Computed values

GGA-PBEsol gives Mn4TiCaSi4 (C2/m) an average of the 16 shortest interatomic distances from the Ti site of 2.997 Å.